First-principles data

Ru(0001), with a full layer of H in fcc hollows, O atom (in a molecule with no bond to the surface; bonded to C and Al) of intact adsorbed AlMe2(OiPr), coverage 0.99 per nm² by r2SCAN ΔSCF on r2SCAN+rVV10 geometries (remark: not checked against measurements; at best metastable, as a reacted form is lower) → core-level O 1s binding-energy shift (relative to O bonded to C and Al in gaseous AlMe2(OiPr), after adding the adsorbate-free surface's work function) -1.42 eV, initial-state part of the O 1s shift (relative to O bonded to C and Al in gaseous AlMe2(OiPr), after adding the adsorbate-free surface's work function) 0.30 eV, final-state (screening) part of the O 1s shift (relative to O bonded to C and Al in gaseous AlMe2(OiPr), after adding the adsorbate-free surface's work function) -1.72 eV
amorphous In-Ga oxide (In:Ga = 1:5), O atom (of a hydroxyl; neighbours Ga at 1.91 Å (which has 4 O), Ga at 2.03 Å (5 O); H at 1.005 Å; 1.0 Å from the defect) at interstitial H (charge -1; as a hydroxyl; nearest metals Ga at 2.5 Å, Ga at 2.5 Å, Ga at 2.6 Å, Ga at 2.6 Å and Ga at 2.9 Å) by HSE06 ΔSCF on r2SCAN geometries (remark: a learned potential made the glass; metals trap two of the electrons, and in HSE06 such forms are almost never as stable as charge +1; includes a lasting rearrangement of the glass; without the cell's charged background, about 0.2 eV higher per unit of positive charge) → O 1s chemical shift in binding energy, referenced to the average of all O sites in the defect-free film 1.20 eV
amorphous In-Ga-Zn oxide (In:Ga:Zn = 3:1:1), O atom (neighbours Zn at 1.84 Å (which has 3 O), Zn at 1.89 Å (4 O), In at 2.07 Å (5 O); 2.65 Å from the defect) at an O vacancy (charge 0; the missing O was bonded to 3 In and 1 Zn; nearest metals In at 1.8 Å, In at 2.1 Å, Zn at 2.4 Å, In at 2.4 Å and Ga at 2.9 Å) by r2SCAN ΔSCF (remark: not checked against measurements; a learned potential made the glass) → O 1s chemical shift in binding energy, referenced to the average of all O sites in the defect-free film 0.52 eV
all-amorphous Al$_{2}$O$_{3}$-on-InGa$_{3}$Zn$_{2}$O$_{8}$ stack, O atom (bonded to 1 H at 1.00 Å, 1 Ga at 1.84 Å and 1 Zn at 2.02 Å; bonded to the added H; 0.7 Å into the amorphous InGa3Zn2O8 from the interface) at N on O's site with added H (charge +4; spin moment 2 μB; 0.4 Å into the amorphous InGa3Zn2O8 from the interface) in a stack by PBEsol ΔSCF on HSE06 geometries (remark: atoms' shifts narrowly missed their lab check; one small model of the interface; the mean of any spin-split line; includes a wider rearrangement of the stack; an unsure alignment) → O 1s core-level shift relative to the same atom in the defect-free structure 1.78 eV
non-crystalline In-Ga oxide of metal composition In:Ga = 3:1, O atom (of a hydroxyl; neighbours In at 2.17 Å (which has 6 O), In at 2.20 Å (6 O); H at 0.972 Å; 0.97 Å from the defect) at interstitial H (charge -1; as a hydroxyl; nearest metals In at 2.4 Å, In at 2.6 Å, In at 2.8 Å, In at 2.8 Å and In at 3.5 Å) by r2SCAN ΔSCF (remark: a learned potential made the glass; it may ionize in a larger cell; metals trap two of the electrons, and in HSE06 such forms are almost never as stable as charge +1; includes a lasting rearrangement of the glass; without the cell's charged background, about 0.2 eV higher per unit of positive charge) → O 1s chemical shift in binding energy, referenced to the average of all O sites in the defect-free film 1.39 eV
clean (110) surface of molybdenum, O atom (in C11H10Co2O5; bonded to C, and to Mo of the surface; one of 2 alike) of the adsorbed product of the step CCTBA → CO* + C11H10Co2O5* (CCTBA dissociates at its Co-C bond), coverage 0.89 × 10¹⁴ cm⁻² by r2SCAN ΔSCF on r2SCAN+rVV10 geometries (remark: not checked against measurements; the product may have lower forms) → ΔE$_{B}$(O 1s) + Φ(adsorbate-free surface), relative to gaseous Co2(CO)6(HC≡CtBu), O bonded to C -4.00 eV, initial-state part of the O 1s shift (relative to O bonded to C in gaseous CCTBA, after adding the adsorbate-free surface's work function) -0.91 eV, final-state (screening) part of the O 1s shift (relative to O bonded to C in gaseous CCTBA, after adding the adsorbate-free surface's work function) -3.09 eV
amorphous indium gallium zinc oxide with an atomic ratio of In:Ga:Zn = 4:1:1, O atom (neighbours Zn at 1.91 Å (which has 4 O), In at 2.07 Å (5 O), In at 2.15 Å (4 O); 3.46 Å from the defect) at an O vacancy (charge 0; the missing O was bonded to 3 In and 1 Zn; nearest metals In at 1.9 Å, In at 2.2 Å, Zn at 2.5 Å, In at 2.6 Å and Ga at 3.2 Å) by LAK ΔSCF on r2SCAN geometries (remark: not checked against measurements; a learned potential made the glass) → O 1s chemical shift in binding energy, referenced to the average of all O sites in the defect-free film -0.72 eV
hydroxylated (0001) surface of hexagonal La$_{2}$O$_{3}$ with 10.0 OH groups per nm², surface O atom (bonded to 2 La, and to Hf of the adsorbate; accepting an H bond from O; 0.1 Å above the adsorbate-free surface's top heavy atom) beside the adsorbed product of the step O-H* + O-Hf(C5H5)(NMe2)2* → (O)2Hf(C5H5)(NMe2)* + HNMe2 (earlier: HfCp(NMe2)3 binds at O-H and loses NMe2 as HNMe2), coverage 0.83 × 10¹⁴ cm⁻² by HSE06 ΔSCF on r2SCAN+rVV10 geometries (remark: its lab check passed, but had no case like this; one of several forms of this termination; the surface is metastable, as it has a lower form; the substrate's O line converged slowly; the product may have lower forms; a little less sure, as it converged slowly) → O 1s chemical shift referenced to the substrate's own O 1s line 1.05 eV
non-crystalline Ga-Zn oxide of metal composition Ga:Zn = 1:2, O atom (of a hydroxyl; neighbours Zn at 2.00 Å (which has 4 O), Zn at 2.05 Å (4 O), Zn at 2.34 Å (5 O); H at 0.981 Å; 0.98 Å from the defect) at interstitial H (charge +1; as a hydroxyl; nearest metals Zn at 2.3 Å, Zn at 2.4 Å, Ga at 2.6 Å, Zn at 2.7 Å and Zn at 3.1 Å) by HSE06 ΔSCF on r2SCAN geometries (remark: a learned potential made the glass; includes a lasting rearrangement of the glass; without the cell's charged background, about 0.2 eV higher per unit of positive charge) → O 1s chemical shift in binding energy, referenced to the average of all O sites in the defect-free film 1.22 eV
chlorinated α-Al$_{2}$O$_{3}$ (0001), terminal Cl at 5.1 nm⁻², bridging OH at 5.1 nm⁻², O atom (in C9H21O3Ti; bonded to C and Ti, and to Al of the surface; one of 2 alike) of the adsorbed product of the step O-H* + Ti(OiPr)4 → O-Ti(OiPr)3* + iPrOH, coverage 0.73 × 10¹⁴ cm⁻² by PBEsol ΔSCF on r2SCAN+rVV10 geometries (remark: not checked against measurements; the product may have lower forms) → O 1s BE shift vs. O bound to C and Ti in TTIP vapor 2.26 eV
all-amorphous HfO$_{2}$-on-InGaZnO$_{4}$ stack, O atom (bonded to 2 Ga at 1.91 to 2.02 Å and 2 In at 2.17 to 2.48 Å; 4.4 Å from the defect's centre; 4.4 Å into the amorphous InGaZnO4 from the interface) at an O vacancy (charge +2; 0.9 Å into the amorphous InGaZnO4 from the interface) in a stack by HSE06 ΔSCF (remark: atoms' shifts narrowly missed their lab check; one small model of the interface; includes a wider rearrangement of the stack) → O 1s core-level shift relative to the same atom in the defect-free structure 1.14 eV
interface model of orthorhombic Hf$_{0.5}$Zr$_{0.5}$O$_{2}$(100) on a-SiO$_{2}$, O atom (bonded to 2 Hf at 2.01 to 2.28 Å and 1 Zr at 2.09 Å; 3.2 Å from the defect's centre; 2.9 Å into the orthorhombic Hf0.5Zr0.5O2 from the interface) at an O vacancy (charge -2; 4.5 Å into the orthorhombic Hf0.5Zr0.5O2 from the interface) in a stack by PBEsol ΔSCF on HSE06 geometries (remark: atoms' shifts narrowly missed their lab check; one small model of the interface; the alloy is an ordered stand-in) → ΔE$_{B}$(O 1s) relative to the mean defect-free o-Hf$_{0.5}$Zr$_{0.5}$O$_{2}$ line -0.83 eV, O 1s initial-state shift relative to the mean line in orthorhombic-phase Hf$_{0.5}$Zr$_{0.5}$O$_{2}$ without the defect -0.64 eV, final-state term of ΔE$_{B}$(O 1s) relative to the mean E$_{B}$ inside defect-free orthorhombic Hf$_{0.5}$Zr$_{0.5}$O$_{2}$ -0.19 eV
SiO$_{2}$ on (1-100) 4H-SiC, O atom (bonded to 2 Si at 1.60 to 1.61 Å with an angle of 155°; 5.3 Å from the defect's centre; 6.1 Å into the amorphous SiO2 from the other interface) at an O vacancy (charge +1; spin moment 1 μB; 4.6 Å into the amorphous SiO2 from the interface) in a stack by r2SCAN ΔSCF on HSE06 geometries (remark: atoms' shifts narrowly missed their lab check; one small model of the interface; the mean of any spin-split line; atoms move off their sites) → O 1s BE shift (reference: mean peak position inside the amorphous SiO$_{2}$, defect absent) 0.20 eV
clean (111) surface of aluminum, O atom (in CO; bonded to C) of the adsorbed product of the step Ni(CO)4 → Ni(CO)3* + CO*, coverage 0.91 × 10¹⁴ cm⁻² by PBEsol ΔSCF on r2SCAN+rVV10 geometries (remark: not checked against measurements; the product may have lower forms) → O 1s binding energy shift relative to O bonded to C in gas-phase Ni(CO)$_{4}$ (work function of the adsorbate-free surface added) -3.69 eV
GeO$_{2}$ layer on the (001) surface of germanium, O atom (bonded to 2 Ge at 1.75 to 1.78 Å with an angle of 135°; 3.6 Å from the defect's centre; 0.8 Å into the amorphous GeO2 from the interface) at a Ge dangling bond (backed by three Ge) (charge -1; 1.3 Å into the Ge from the interface) in a stack by PBEsol ΔSCF on HSE06 geometries (remark: atoms' shifts narrowly missed their lab check; one small model of the interface) → O 1s BE shift (reference: mean peak position inside the amorphous GeO$_{2}$, defect absent) -1.47 eV, initial-state contribution to the O 1s core-level shift relative to the mean line position inside defect-free amorphous GeO$_{2}$ -0.64 eV, final-state relaxation component of the oxygen 1s photoemission shift from the average line inside the amorphous GeO$_{2}$ before the defect is introduced -0.83 eV
all-amorphous HfO$_{2}$-on-In$_{3}$GaZn$_{2}$O$_{8}$ stack, O atom (bonded to 1 Zn at 1.99 Å and 3 In at 2.10 to 2.27 Å; 0.2 Å from the defect's centre; 4.1 Å into the amorphous In3GaZn2O8 from the interface) at an O vacancy (charge +2; 4.0 Å into the amorphous In3GaZn2O8 from the interface) in a stack by r2SCAN ΔSCF on HSE06 geometries (remark: atoms' shifts narrowly missed their lab check; one small model of the interface; atoms move off their sites; the defect has rebonded away from its first site) → O 1s BE shift (reference: mean peak position inside the amorphous In$_{3}$GaZn$_{2}$O$_{8}$, defect absent) 0.75 eV